{"compound": "tetragonal RhPt3", "space_group": "#123", "method": "AM05", "V/N [Å^3/atom]": 14.6}
{"compound": "hexagonal LiIBr2", "space_group": "#194", "system": "+2% strain along [1-100], no Poisson relaxation", "method": "DFT (PBEsol)", "calculated minimum direct band gap [eV]": 0.652}
{"compound": "rhombohedral In4NPAs2", "space_group": "#160", "system": "-1% [1-100] uniaxial strain", "method": "GFN1-xTB (tight binding)", "energy difference ΔE with respect to the unstrained lattice [meV/atom]": 0.425, "uniaxial tensile stress (negative in compression) [GPa]": -0.492}
{"compound": "orthorhombic HgSiTe", "space_group": "#31", "method": "DFT (PBEsol)", "V/N [Å^3/atom]": 25.3}